DFT results

Compound, Symmetry, Case, Method, Result
PbFBr, -, 2D sheet, GW (G0W0@r2SCAN), calculated bandgap energy 5.13 eV
trigonal YSc4GaN6, P3m1, -, PBEsol, "single-crystal elastic constant C33 411.6 GPa; single-crystal elastic constant C44 110.5 GPa; Hill-averaged Poisson ratio 0.250; isotropic aggregate VP 8.456 km s⁻¹; speed of sound (shear waves, polycrystal) 4.884 km s⁻¹; elastic-constant Debye temperature TD 718.2 K"
rhombohedral In5Ga2As7, R3m, -, MACE-MPA-0 (machine-learned potential), formation energy per atom -0.25 eV/atom
cubic FeRu7, Fm-3m, -, r²SCAN, electronic density of states near the Fermi level (within about 0.2 eV) 0.928 states/eV per atom; spin polarisation of the electronic states near the Fermi level -6.60 %; largest local spin magnetic moment μ_spin 2.755 Bohr magnetons
monoclinic Pd3Ni2, C2/c, "collinear AFM, moments changing sign from one (001) plane to the next", r²SCAN, magnetization M 0.00 Bohr magnetons per atom
Mo4NiGaS8, F-43m, -, TM, electronic density of states near the Fermi level (within about 0.4 eV) 0.462 states/eV per atom
CsO2I, C2/c, -, MACE-MPA-0 (machine-learned potential), "arithmetic mean of the Voigt and Reuss shear moduli 9.36 GPa; isotropic Young's modulus in the Voigt–Reuss–Hill (VRH) scheme 23.54 GPa; Hill-averaged Poisson ratio 0.257; isotropic aggregate VP 2.449 km s⁻¹; speed of sound (shear waves, polycrystal) 1.401 km s⁻¹; elastic-constant Debye temperature TD 157.7 K"
orthorhombic Sr3SiO, Imma, (100) plane strained biaxially by +0.5%, HSE06, lattice constant a 7.092 Å; lattice parameter b 10.13 Å; c 7.182 Å; ρ_calc 3.951 g/cm3; average nearest-neighbour interatomic distance 2.676 Å; smallest first-neighbour distance of silicon 3.174 Å
orthorhombic carbon diselenide, Cmce, under 0.5 GPa, r2SCAN+D3(BJ), volume per atom 27.2 A^3/atom
cubic Rh3GaC, Pm-3m, -, SOGGA, formation energy per atom -0.16 eV/atom
rhombohedral BaTiO3, R3m, -, MACE-MPA-0 (machine-learned potential), E − E(Amm2) -0.91 meV atom⁻¹
cubic Cu7Ag, Fm-3m, keeping the Pd7Ag lattice, LDA+SOC, K0 47 GPa